First-principles data

formula, space group, functional, result
SbAlF₆, R3̄, vdW-DF2, c13 39.64 GPa; c33 91.33 GPa; c44 49.91 GPa; Poisson's ratio (Voigt–Reuss–Hill average) 0.249; longitudinal wave velocity of the polycrystalline aggregate 4.676 km/s; S-wave velocity of the polycrystalline material 2.703 km/s
Mg₂CaP₂, P3̄m1, r2SCAN, c13 29.19 GPa; c33 107.8 GPa; c44 49.92 GPa; Poisson's ratio (Voigt–Reuss–Hill average) 0.201; longitudinal wave velocity of the polycrystalline aggregate 7.295 km/s; S-wave velocity of the polycrystalline material 4.462 km/s
Sn₂BaI₆, R3̄m, rVV10, c13 12.07 GPa; c33 21.14 GPa; c44 8.03 GPa; Poisson's ratio (Voigt–Reuss–Hill average) 0.314
YTeH, P6₃/mmc, PBEsol, c13 38.88 GPa; c33 153.3 GPa; c44 66.44 GPa; Poisson's ratio (Voigt–Reuss–Hill average) 0.188; longitudinal wave velocity of the polycrystalline aggregate 4.916 km/s; S-wave velocity of the polycrystalline material 3.049 km/s
Ca₂HFCl₂, P4̄m2, HSE12, c13 37.63 GPa; c33 40.66 GPa; c44 32.46 GPa; Poisson's ratio (Voigt–Reuss–Hill average) 0.268; longitudinal wave velocity of the polycrystalline aggregate 5.303 km/s; S-wave velocity of the polycrystalline material 2.986 km/s
NiRu₂Ti, P4/mmm, HSE06, c13 226.9 GPa; c33 315.0 GPa; c44 167.3 GPa; Poisson's ratio (Voigt–Reuss–Hill average) 0.312; longitudinal wave velocity of the polycrystalline aggregate 6.425 km/s; S-wave velocity of the polycrystalline material 3.359 km/s
InV₂, I4/mmm, r2SCAN, c13 91.92 GPa; c33 215.4 GPa; c44 111.5 GPa; Poisson's ratio (Voigt–Reuss–Hill average) 0.238; longitudinal wave velocity of the polycrystalline aggregate 5.952 km/s; S-wave velocity of the polycrystalline material 3.488 km/s
ScZnS₂, R3̄m, HISS, c13 18.96 GPa; c33 165.7 GPa; c44 28.52 GPa; Poisson's ratio (Voigt–Reuss–Hill average) 0.238; longitudinal wave velocity of the polycrystalline aggregate 5.447 km/s; S-wave velocity of the polycrystalline material 3.194 km/s
EuNiZnAl2, I4mm, PBEsol, c13 67.53 GPa; c33 114.7 GPa; c44 47.25 GPa; largest atomic spin magnetic moment 6.655 Bohr magnetons; Poisson's ratio (Voigt–Reuss–Hill average) 0.311; longitudinal wave velocity of the polycrystalline aggregate 4.571 km/s
Al₃In₂P₃As₂, R3m, PBEsol, c13 40.06 GPa; c33 139.4 GPa; c44 31.76 GPa; Poisson's ratio (Voigt–Reuss–Hill average) 0.283; calculated Vickers hardness (empirical relation) 5.527 GPa; longitudinal wave velocity of the polycrystalline aggregate 5.542 km/s
YTlGeCl6, P312, PBEsol, c13 12.63 GPa; c33 14.69 GPa; c44 7.47 GPa; Poisson's ratio (Voigt–Reuss–Hill average) 0.349; longitudinal wave velocity of the polycrystalline aggregate 2.672 km/s; S-wave velocity of the polycrystalline material 1.288 km/s
CuLuO₂, P6₃/mmc, PBEsol, c13 102.5 GPa; c33 318.7 GPa; c44 13.90 GPa; Poisson's ratio (Voigt–Reuss–Hill average) 0.374
Sc₂NaRbS₄, P6̄m2, PBEsol, c13 27.35 GPa; c33 99.57 GPa; c44 24.54 GPa; Poisson's ratio (Voigt–Reuss–Hill average) 0.256; longitudinal wave velocity of the polycrystalline aggregate 5.501 km/s; S-wave velocity of the polycrystalline material 3.149 km/s
Zn₃CdMgS₅, R3m, PBEsol, c13 45.12 GPa; c33 127.3 GPa; c44 19.43 GPa; Poisson's ratio (Voigt–Reuss–Hill average) 0.340; longitudinal wave velocity of the polycrystalline aggregate 5.109 km/s; S-wave velocity of the polycrystalline material 2.517 km/s
HgSiF₆, R3̄, r2SCAN, c13 25.72 GPa; c33 65.43 GPa; c44 27.00 GPa; Poisson's ratio (Voigt–Reuss–Hill average) 0.293; longitudinal wave velocity of the polycrystalline aggregate 3.037 km/s; S-wave velocity of the polycrystalline material 1.643 km/s
AuSrBaGe, R3m, PBEsol, c13 7.16 GPa; c33 25.01 GPa; c44 2.32 GPa; orientationally averaged unscreened plasma frequency 2.300 eV; in-plane Drude plasma frequency 2.683 eV; intraband plasma energy for polarisation parallel to the c axis 1.217 eV
K₂TeCl₄, I4/mmm, BEEF-vdW, c13 5.16 GPa; c33 21.23 GPa; c44 3.94 GPa; Poisson's ratio (Voigt–Reuss–Hill average) 0.296; longitudinal wave velocity of the polycrystalline aggregate 2.866 km/s; S-wave velocity of the polycrystalline material 1.542 km/s
Al₂AgLiTe₄, I4̄, PBEsol, c13 32.80 GPa; c33 50.41 GPa; c44 20.31 GPa; Poisson's ratio (Voigt–Reuss–Hill average) 0.329; longitudinal wave velocity of the polycrystalline aggregate 3.499 km/s; S-wave velocity of the polycrystalline material 1.768 km/s
PbMgSSe, R3m, PBEsol, c13 46.45 GPa; c33 104.1 GPa; c44 41.68 GPa; Poisson's ratio (Voigt–Reuss–Hill average) 0.280; longitudinal wave velocity of the polycrystalline aggregate 4.144 km/s; S-wave velocity of the polycrystalline material 2.292 km/s
BiSc₂Se, R3̄m, rev-vdW-DF2, c13 53.82 GPa; c33 112.8 GPa; c44 57.00 GPa; Poisson's ratio (Voigt–Reuss–Hill average) 0.260; longitudinal wave velocity of the polycrystalline aggregate 4.333 km/s; S-wave velocity of the polycrystalline material 2.469 km/s
Au₃Rb₂CsSb₂, R3̄m, PBEsol, c13 14.74 GPa; c33 40.86 GPa; c44 11.27 GPa; Poisson's ratio (Voigt–Reuss–Hill average) 0.295; longitudinal wave velocity of the polycrystalline aggregate 2.120 km/s; S-wave velocity of the polycrystalline material 1.143 km/s
BTeF, P3m1, rev-vdW-DF2, c13 5.09 GPa; c33 27.34 GPa; c44 8.08 GPa; Poisson's ratio (Voigt–Reuss–Hill average) 0.197
Hg₂Cd₃MgS₆, P3m1, PBEsol, c13 44.20 GPa; c33 91.53 GPa; c44 14.72 GPa; Poisson's ratio (Voigt–Reuss–Hill average) 0.372; longitudinal wave velocity of the polycrystalline aggregate 3.915 km/s; S-wave velocity of the polycrystalline material 1.767 km/s
Rh₉WCr₂, P3̄m1, PBEsol, c13 137.5 GPa; c33 576.2 GPa; c44 158.4 GPa; largest atomic spin magnetic moment 1.971 Bohr magnetons; Poisson's ratio (Voigt–Reuss–Hill average) 0.241; longitudinal wave velocity of the polycrystalline aggregate 6.459 km/s